Computed values

Within r²SCAN, Te in place of Si at the interface of NiSi2(111) on Si(111), type B (1.95×10¹⁴ per cm²) (remark: an idealized interface; this method failed its lab check) is found to have an energy relative to the main interface site (in place of Si, in the interior of Si) of 1.24 eV, an energy relative to the main interface site (in place of Si, in the sixth atomic layer of Si) of 1.15 eV, an energy relative to the main interface site (in place of Si, in the third atomic layer of Si) of 0.89 eV, an energy relative to the main interface site (in place of Si, in the second atomic layer of Si) of 0.71 eV, an energy relative to the main interface site (in place of Si, in the first atomic layer of Si) of 0.52 eV and an energy relative to the main interface site (in place of Si, in the first atomic layer of NiSi2) of 0.00 eV.
CuInSe2(103) on a CuAlSe2(103) substrate, fit 2 was studied in r2SCAN+rVV10 (remark: not checked against measurements), where its valence offset (film less substrate) equals 0.15 eV and its conduction offset (film less substrate) equals -1.35 eV.
a Pd2Si/GaAs(110) stack was studied in r2SCAN with HSE06 band edges (remark: this method failed a lab check: a barrier's change between two contacts on one III–V crystal; this method failed a lab check: a barrier's change between two nitrides or other such compounds on Si or Ge), where its electron barrier equals 0.72 eV and its hole barrier equals 0.50 eV.
Within r2SCAN+rVV10, CuCl(110) on a Ga2AsP(100) [zincblende (110)] substrate, fit 3 (remark: this method missed its lab check) is found to have a valence offset (film less substrate) of 0.66 eV and a conduction offset (film less substrate) of 0.16 eV.
the Ni2Si(100)/tetragonal HfO2(001) interface was studied in r2SCAN+rVV10, where its shortest distance across equals 1.87 Å and its interface dipole equals 0.41 eV.
Within r2SCAN+rVV10 with HSE06 band edges, the Pr(0001)/AlTaO4(010) interface (remark: this method failed a lab check: a barrier's change between two metals on one substrate; 4f levels left out) is found to have an electron barrier of 0.57 eV and a hole barrier of 4.42 eV.
Within r2SCAN+rVV10, Pnma Ir2Si(100) on P63/m Si3N4(10-10) is found to have a shortest distance across of 2.02 Å and an interface dipole of -1.46 eV.
Within r2SCAN+rVV10, the TiB2(10-12)/Nb(110) interface is found to have a work of separation of 5.06 J/m², a shortest distance across of 2.26 Å and a contact potential of 0.40 eV.